HSE06 predicts that the Si-Zn pair (SiIn–ZnIn) in bixbyite indium oxide (charge +1, spin 1/2, on the In site with 6 O at a mean 2.19 Å and the In site with 6 O at a mean 2.19 Å, about C1 symmetry, nucleus: In with 6 O at 2.10 to 2.29 Å, 2.2 Å from the atom with the most spin) (remark: a lower, rearranged state exists) has a quadrupolar coupling constant CQ of ¹¹⁵In of 137 MHz, an EFG asymmetry (Vxx − Vyy)/Vzz of 0.64, a ∫(ρ↑ − ρ↓) dV over the atom's Voronoi cell of -0.003 electrons, a net s-electron spin within the atom's projector augmented-wave sphere of -0.003 electrons, an integrated p spin density inside the atomic PAW sphere of -0.003 electrons and a d-projected spin magnetization within the atom's PAW sphere of 0.001 electrons.